- Eu(SO4)Cl (No. 14): DFT (r2SCAN) average Eu Bader charge 2.18 e, average S Bader charge 4.13 e, average Cl Bader charge -0.64 e, average O Bader charge -1.42 e
- W4Al17 (C2/c): DFT (r2SCAN) average W Bader charge -3.92 e, average Al Bader charge 0.92 e
- Hf4Ir3Cu (No. 139): DFT (r2SCAN) average Hf Bader charge 1.70 e, average Ir Bader charge -2.08 e, average Cu Bader charge -0.58 e
- C6H5NO5S (No. 2): r²SCAN+rVV10 average C Bader charge 0.46 e, average H Bader charge 0.34 e, average O Bader charge -1.33 e, average N Bader charge -1.34 e, average S Bader charge 3.52 e